DFT results

crystal & symmetry & theory & result \\
\hline
NaTl$_2$ScF$_6$ & #225 & DFT (r2SCAN) & bulk modulus B 49 GPa \\
BaCd$_4$S$_5$ & #115 & hybrid DFT (HSE06) & calculated band-gap energy 2.46 eV \\